formula & space group & system & functional & remark & result & measured \\
\hline
Ta$_3$Nb$_2$Fe(100) surface & Cmmm & 9.0 Å slab & HSEsol & doubtful & vacuum work function 4.70 eV & - \\
LiAlH$_4$ (lithium aluminium hydride) & I4$_1$/a & (001) facet, 5.2 Å slab & PBEsol & - & electron affinity (EA) 2.35 eV & - \\
NbWS$_3$Se & P2$_1$/m & two-dimensional structure, thickness of 2 layers & HSE06+D3(BJ) & - & calculated E$_g$ 0.00 eV & - \\
PtGeSb(001) surface & P2$_1$/c & 5.8 Å slab & LDA & doubtful: it includes the strain energy of another functional's geometry & surface formation energy 0.98 J m⁻² & - \\
KTaO3 & Pm-3m & Al substituting for Ta, 1 in 8 & LAK & - & calculated largest E$_g$ near the Fermi energy 2.529 eV; calculated energy gap between occupied and unoccupied states 0.000 eV & undoped KTaO3 (Pm-3m): band gap = 3.4 eV \\
Zr$_2$MnZn & P4/mmm & neutral V$_{\mathrm{Zn}}$ center, 32 atoms per supercell & r²SCAN+rVV10 & - & DOS within ~0.4 eV of E$_F$ 0.829 states/eV per atom & - \\
ordered Ga$_{0.375}$Al$_{0.625}$As$_{0.5}$Sb$_{0.5}$ & R3m & Si$_{\mathrm{Sb}}$ center (site 4 of 4), 1 out of 12 & HSE06 & - & energy of substitution 1.32 eV & - \\
A15 V3Pd & Pm-3n & Zn substituting for V, 4.17% Zn & PBEsol & - & DOS within ~0.4 eV of E$_F$ 1.211 states/eV per atom & - \\
Pb2OF2 & P42/nmc & (100) surface, 8.2 Å film & r²SCAN+rVV10 & - & electron affinity (EA) 2.68 eV & - \\
CrRu$_3$ & Pmmn & - & vdW-DF3-opt1 & - & DOS within ~0.2 eV of E$_F$ 1.006 states/eV per atom & - \\
Ba$_5$Sr$_2$(11$\bar{2}$0) surface & R$\bar{3}$m & 3.4 Å slab & BEEF-vdW & - & vacuum work function 2.38 eV & - \\
half-Heusler ThRhSb(110) surface & - & 7.0 Å slab & HSE06 & - & valence band maximum below the vacuum level 3.54 eV & - \\